Simulation summary

crystal & symmetry & case & functional & work function [eV] \\
\hline
(001) orthorhombic Ca3RhCu surface & #59 & 19.4 Å thick & PBEsol & 3.34 \\
CV2 & Pbcn & (001) surface, 5.0 Å film & PBEsol & 3.64 \\
(110) monoclinic YAu4 surface & #12 & 10.6 Å thick & PBEsol & 4.77 \\
Fe4Pt5Ni4 & I4/m & (101) surface, 3.4 Å film & PBEsol & 4.70 \\
(001) tetragonal YIr4Ga6 surface & #121 & 9.2 Å thick & PBEsol & 4.71 \\
(101) tetragonal Pt4Sn surface & #87 & 10.2 Å thick & r2SCAN+SOC & 4.96 \\
monoclinic CrMnSe4 & #10 & 2D form, 2-layer stack & r2SCAN+rVV10 & 5.90 \\
(001) cubic Ba2P surface & #227 & 9.8 Å thick & r2SCAN & 2.25 \\